Calculated properties

yttrium indium nitride (Y$_{3}$InN$_{4}$) (space group Pmmm, no. 47), neutral Y antisite on the In site (YIn), pure-element reservoirs, 32-atom supercell by DFT-LDA (remark: doubtful: it includes the strain energy of another functional's geometry) => formation enthalpy -4.36 eV